{"formula": "ordered CoGe0.4Si0.6", "sg": "No. 10", "xc": "MACE-MPA-0 (machine-learned potential)", "E_f [eV atom⁻¹]": -0.27}
{"formula": "C6H2I2N2O", "sg": "No. 19", "xc": "r2SCAN+rVV10", "remark": "doubtful: it includes the strain energy of another functional's geometry", "E_f [eV atom⁻¹]": 0.15}
{"formula": "AgNaIn2Te4", "sg": "I-4", "xc": "PET-OMat-S+D3(BJ) (machine-learned potential)", "E_f [eV atom⁻¹]": -0.35}
{"formula": "Sc3P2Bi", "sg": "P63/mmc", "xc": "WC", "remark": "doubtful: it includes the strain energy of another functional's geometry", "E_f [eV atom⁻¹]": -1.33}
{"formula": "S5Se3Sn2W2", "sg": "No. 156", "xc": "rev-vdW-DF2", "E_f [eV atom⁻¹]": -0.38}
{"formula": "Pd3AgSn2Sb6", "sg": "R-3", "xc": "DFT (PBEsol)", "E_f [eV atom⁻¹]": -0.23}
{"formula": "Bi2AlS4Cl", "sg": "C2/m", "xc": "PET-OMAD-S (machine-learned potential)", "E_f [eV atom⁻¹]": -0.74}
{"formula": "GaIn3SSe3", "sg": "No. 8", "xc": "DFT-LDA", "remark": "doubtful: it includes the strain energy of another functional's geometry", "E_f [eV atom⁻¹]": -0.54}
{"formula": "AuBa2NiSb2", "sg": "No. 187", "xc": "GAM", "E_f [eV atom⁻¹]": -0.47}
{"formula": "AuIn4Pd5", "sg": "No. 123", "xc": "MS-B86bl", "remark": "doubtful: it includes the strain energy of another functional's geometry", "E_f [eV atom⁻¹]": -0.47}
{"formula": "CdMo3", "sg": "No. 223", "xc": "MS-B86bl", "E_f [eV atom⁻¹]": 0.36}
{"formula": "Ag2Tl", "sg": "No. 63", "xc": "r2SCAN+SOC", "E_f [eV atom⁻¹]": 0.09}
{"formula": "O6Sb2Se", "sg": "No. 68", "xc": "WC", "remark": "doubtful: it includes the strain energy of another functional's geometry", "E_f [eV atom⁻¹]": -0.92}
{"formula": "MgPtRh6", "sg": "No. 12", "xc": "r2SCAN meta-GGA", "remark": "doubtful: it includes the strain energy of another functional's geometry", "E_f [eV atom⁻¹]": -0.13}
{"formula": "TiIrRhIn", "sg": "I-4m2", "xc": "RPA@r2SCAN", "E_f [eV atom⁻¹]": -0.69}
{"formula": "C4Cr2MoTa", "sg": "No. 25", "xc": "MACE-MPA-0 (machine-learned potential)", "E_f [eV atom⁻¹]": -0.02}